DFT results

Calculations on a free-standing (100) slab of antipolar orthorhombic (Pbca) Hf0.5Zr0.5O2 with 6 cation layers (Miller indices referred to a 10.0 × 5.2 × 5.1 Å cell, alternating Hf and Zr planes, 2 O each replaced by 2 F per surface per 27 Å² cell) with HSE06 on r²SCAN+rVV10 geometries (remark: not checked against measurements; the bare film is only metastable) yield a formation energy of the F-substituted slab from the clean slab and HF with loss of H2O, per O replaced by 2 F (negative if favourable) of -2.356 eV and a Δ(E_vac − E_VBM) relative to the bare film (bulk VBM, mean of the two faces) of 0.16 eV. With LDA on r²SCAN+rVV10 geometries, we obtain for a free-standing (010) slab of antipolar orthorhombic (Pbca) HfO2 with 6 cation layers (hkl in the 10.0 × 5.2 × 5.0 Å cell setting, 2 HF/50 Å² adsorbed on each face) (remark: not checked against measurements; the bare film is only metastable) a mean HF uptake energy per molecule, relative to the adsorbate-free film (negative if downhill) of -2.951 eV.